| formula | space group | system | theory | result |
|---|---|---|---|---|
| LuAl3O6 | R3, #146 | - | MACE-MPA-0 (machine-learned potential) | ΔE_f -3.26 eV/atom |
| rutile tantalum dioxide | - | - | MS2 | D(E) averaged from about 0.2 eV below to about 0.2 eV above E_F 0.389 states/eV per atom |
| HfZrTi2O8 | C2/m, #12 | biaxial ε_∥ = -0.5%, (100) plane | r2SCAN | lattice parameter a 9.491 Å; lattice parameter b 6.192 Å; lattice constant c 4.694 Å; ρ 5.941 g/cm^3; average nearest-neighbour interatomic distance 1.988 Å; shortest Hf–neighbor distance in the first coordination shell 2.050 Å |
| SbVS4 | P-6m2, #187 | - | LDA | magnetic moment 0.09 μB/atom |